First-principles data

Formula, System, Method, Remark, Result
bilayer of α-In2Se3 (fourfold side up) on α-In2Se3 (fourfold side down) midway between AbBcA BaCcB and AbBcA CbAaC stacking, "at -1% biaxial strain, sites lettered from the bottom, anions in capitals", optB86b-vdW, "not checked against measurements; a layer's own planes slip at some shifts, so it may keep its form only by symmetry; sensitive to the choice of valence shells", energy relative to AbBcA BaCcB stacking 22.32 meV per unit cell; interlayer spacing between the facing atomic planes 3.090 Å
bilayer of α-In2Se3-type Ga2Se3 (fourfold side up) on α-In2Se3-type Ga2Se3 (fourfold side down) in AbBcA AcBbA stacking, "sites lettered from the bottom, anions in capitals", rev-vdW-DF2, not checked against measurements; sensitive to the choice of valence shells, energy relative to AbBcA BaCcB stacking 85.18 meV per unit cell; interlayer spacing between the facing atomic planes 3.835 Å
a bilayer of α-In2Se3-type Ga2S3 (fourfold side up) on α-In2Se3-type Ga2S3 (fourfold side down) with its upper layer shifted 5/12 of the cell's long diagonal from AbBcA AcBbA stacking, "sites lettered from the bottom, anions in capitals, AbBcA BaCcB is at 1/3", r2SCAN+rVV10, not checked against measurements, energy relative to AbBcA BaCcB stacking 8.08 meV per unit cell; interlayer spacing between the facing atomic planes 3.206 Å; electrostatic potential step (vacuum above minus below) 18.0 mV
a bilayer of α-In2Se3-type In2S3 (fourfold side up) on α-In2Se3-type In2S3 (fourfold side down) with its upper layer shifted 5/12 of the cell's long diagonal from AbBcA AcBbA stacking, "sites lettered from the bottom, anions in capitals, AbBcA BaCcB is at 1/3", r2SCAN+rVV10, "not checked against measurements; a layer's own planes slip at some shifts, so it may keep its form only by symmetry", energy relative to AbBcA BaCcB stacking 11.16 meV per unit cell; interlayer spacing between the facing atomic planes 3.046 Å; electrostatic potential step (vacuum above minus below) 2.2 mV